First-principles data

At the SCAN level, GaAlRe$_2$Si$_2$ (#11) (superlattice, 2/2 stacking) (remark: doubtful: it includes the strain energy of another functional's geometry) shows a formation enthalpy of -0.43 eV atom⁻¹.
According to r2SCAN+D3(BJ), TiZrTe$_4$ (#12) has a mean interatomic distance between zirconium and its 6 nearest neighbouring atoms of 2.876 angstrom.
At the PBEsol level, Ti$_3$Si (#59) (remark: doubtful: the average over energy may be far from the value at the Fermi level itself, and can even change the other way) shows an electronic DOS in a window of about ±0.4 eV centered on the Fermi energy of 0.920 states/eV per atom.
According to r²SCAN, Mn$_2$C (#140) has a near-E$_F$ spin polarization of 35.03 % and a maximum spin magnetic moment on a single atom of 1.746 μB.
According to TM, Co$_2$Nb (#227) has an electronic DOS in a window of about ±0.4 eV centered on the Fermi energy of 1.500 states/eV per atom.
At the EAM (force field) level, Mo$_3$Ta (#225) shows a V/N of 16.1 Å³ per atom.
According to HSE06, Li$_2$RbTlTeSe (#6) (superlattice, 4/4 stacking) has a calculated energy band gap of 2.01 eV.
According to HISS, rocksalt magnesium selenide (#225) has a calculated energy band gap of 3.14 eV. Experimentally, MgSe (zinc blende, F-43m) has a band gap of 4.05 eV (300 K).
At the HSE06 level, Ti$_3$Zr$_3$Sc$_2$P$_4$ (#31) (superlattice, 2/2 stacking) shows an electronic DOS in a window of about ±0.4 eV centered on the Fermi energy of 0.554 states/eV per atom.
At the HSE06 level, RuNiPt4 (Amm2) shows a calculated energy band gap of 0.00 eV.
According to PBEsol, LuY (#164) (superlattice, 2/2 stacking) has an electronic DOS in a window of about ±0.4 eV centered on the Fermi energy of 1.552 states/eV per atom.
At the vdW-DF3-opt2 level, CoMnN$_2$ (#115) (superlattice, 1/1 stacking) shows an electronic DOS in a window of about ±0.4 eV centered on the Fermi energy of 0.798 states/eV per atom.